DFT results

According to vdW-DF-cx, Hf4Mn3Ir (#47) has a net moment of 0.1 μB per atom. According to hybrid DFT (HSE06), MgH2OCl2 (Pnma) has an energy of formation of -1.6 eV per atom. As measured, MgH2OCl2 (Pnma) has a formation enthalpy of -231.15 kcal/mol, or -1.6706 eV/atom. At the TASK level, the (110) surface of rock-salt GaTe (Fm-3m) (8.2 Å film) shows a density of states within about 0.2 eV of the Fermi level of 0.324 states/eV per atom. At the PET-OMat-S (machine-learned potential) level, the (110) Zr2CrZn surface (#123) (11.5 Å film) shows a surface energy of 1.6 J/m². At the PET-OMat-S (machine-learned potential) level, Nb substituting for Ti (12-fold site) in TiW (R3) (1 in 16) shows a substitution energy of 0.2 eV. At the DFT-LDA level, a (100) slab of Sc2Zn2Sn (about 10 Å thick (on the ordered crystal's own axes), with Hf for the outermost Sc) shows a computed band gap of 0.0 eV. At the r2SCAN+SOC level, a neutral W-on-Ta antisite defect (W_Ta) (next to 8 Ta) in Ta7W5 (#65) (24-atom cell, W-rich) (remark: doubtful: it includes the strain energy of another functional's geometry) shows a defect formation energy of -0.3 eV. According to PET-OMat-S (machine-learned potential), Pt2Cu5 (#15) has a volume of 13 Å³ per atom. At the DFT (PBEsol) level, the (001) V2TiMoO8 surface (#71) (9.8 Å film) shows a density of states within about 0.2 eV of the Fermi level of 0.488 states/eV per atom, a spin polarisation near the Fermi level of 31.65 % and a largest spin moment on one atom of 1.211 μB. At the HISS+SOC level, the (100) cesium lead tribromide surface (#63) (4.5 Å film) shows a computed band gap of 3.4 eV. At the GFN1-xTB (tight binding) level, WTiMo2Se8 (#44) shows a density of states within about 0.4 eV of the Fermi level of 0.396 states/eV per atom. At the hybrid DFT (HSE06) level, Si on the C site (Si_C) in HfNb3CN2 (#5) (1 in 5) shows a density of states within about 0.4 eV of the Fermi level of 0.324 states/eV per atom. At the optB86b-vdW level, I on the S site (I_S) (site 5 of 10) in Ta2NbMo2S10 (#1) (1 in 20) (remark: doubtful: it includes the strain energy of another functional's geometry) shows a substitution energy of 0.4 eV. According to MGGAC, MnCo2Ni2Pt3 (#8) has a density of states within about 0.4 eV of the Fermi level of 0.643 states/eV per atom, a spin polarisation near the Fermi level of -51.66 % and a largest spin moment on one atom of 3.952 μB. According to DFT (PBEsol), the (100) tetragonal antiperovskite Cr3NAs surface (10.5 Å film) (remark: doubtful: the cells may be in different spin or electronic states, so their differences needn't come from the stated change) has a net moment of 0.3 μB per atom. According to mTASK, the (001) surface of Ge2Si3 (C2/c) (15.5 Å film, hydrogen-capped) has an ionization potential of 4.8 eV. At the DFT (r2SCAN) level, FeB-type titanium monosilicide shows an energy of formation of -0.8 eV per atom. In experiments on it, the formation enthalpy is -164.6 kJ/mol (298 K). At the r2SCAN+D3(BJ) level, neutral interstitial Cs (Cs_i) in CsMg2Zn2As3 (#115) (32-atom cell, from the pure elements) shows a defect formation energy of 5.8 eV. According to GAM, a neutral vacancy on the Al sublattice (V_Al) in ordered In0.25Ga0.5Al0.25P (#82) (40-atom cell, from the pure elements) (remark: doubtful: it includes the strain energy of another functional's geometry) has a defect formation energy of 3.9 eV. At the DFT (r2SCAN) level, InGeO3 (#162) shows a lattice constant a of 5.327 Å and a lattice constant c of 5.961 Å. At the DFT (PBEsol) level, Cu2PSe4 (#121) shows a bulk modulus of 39 GPa. According to DFT (r2SCAN), the (110) surface of TiVMoCo (P4mm) (10.6 Å film) has a density of states within about 0.2 eV of the Fermi level of 0.964 states/eV per atom. At the DFT (PBEsol) level, Mo on the Zr site (Mo_Zr) in Zr2Zn3In3 (#47) (1 in 8) shows a substitution energy of 2.2 eV. According to SevenNet-0 (machine-learned potential), VMn2Al5 (#139) (remark: doubtful: it relaxed to a cell whose proportions differ from the given one's by over 8%) has a bulk modulus of 117 GPa. At the hybrid DFT (HSE06) level, Nb6Ag3Hg (Amm2) shows a volume of 18 Å³ per atom. According to DFT (r2SCAN), Sc3PdGaSn (I4/mmm) has a bulk modulus of 85 GPa. According to DFT (r2SCAN), the (10-10) Ta2RuFe3 surface (#194) (8.2 Å film) has a net moment of 1.2 μB per atom. According to DFT (r2SCAN), In substituting for Zn (6-fold site) in Zn2VO4 (Imma) (1 in 8) has a net spin moment of the cell of 5 μB and a largest spin moment on one atom of 1.067 μB. According to DFT-LDA, the (100) ordered AlP0.6Sb0.4 surface (#44) (8.1 Å film) (remark: doubtful: it includes the strain energy of another functional's geometry) has a surface energy of 0.8 J/m². According to r2SCAN+SOC, Sc3NiGa3Si2 (#157) has a density of states within about 0.4 eV of the Fermi level of 0.418 states/eV per atom. According to DFT (r2SCAN), Ta on the Ca site (Ta_Ca) in Ca2Pd2Si (#43) (1 in 12) has a substitution energy of 3.4 eV. At the r2SCAN+rVV10 level, TiNiAl6 (#5) shows a density of states within about 0.4 eV of the Fermi level of 0.385 states/eV per atom.